PON (Pnma, no. 62)
functional: HSE06, on the structure from PBEsol, of the electrons alone, at long wavelengths
HSE06 refractive index: 1.624
HSE06 birefringence: 0.228

RbLiHfF₆ (Pnma, no. 62)
functional: HSE06, on the structure from r2SCAN, of the electrons alone, at long wavelengths
HSE06 refractive index: 1.406
HSE06 birefringence: 0.001

La₂Be₂O₅ (C2/c, no. 15)
functional: HSE06, on the structure from r2SCAN, of the electrons alone, at long wavelengths
HSE06 refractive index: 1.995
HSE06 birefringence: 0.072

K₂Pb₂Si₂O₇ (P-3m1, no. 164)
functional: HSE06, on the structure from r2SCAN, of the electrons alone, at long wavelengths
HSE06 refractive index: 1.809
HSE06 birefringence: 0.164
observed: K2Pb2Si2O7 (hexagonal): refractive index 1.72 (at 589 nm, along c)